Calculated properties

## ordered InSe0.75S0.25 in #8, free-standing 2D crystal, 2 layers
r2SCAN+D3(BJ) results
remark: doubtful
ionization potential: 5.94 eV

## Cs4HfZrI7Br5 in #1
PBE results
remark: doubtful: it includes the strain energy of another functional's geometry
formation energy: -1.85 eV/atom